First-principles data

At the r2SCAN with spin–orbit coupling level, electrons in CIPS (CuInP2S6) in Cc shows a maximum PF/τ at room temperature of 3.5 ×10¹⁰ W/(m K² s), a maximum PF/τ at 600 K of 7.2 ×10¹⁰ W/(m K² s) and a maximum PF/τ at 900 K of 13 ×10¹⁰ W/(m K² s).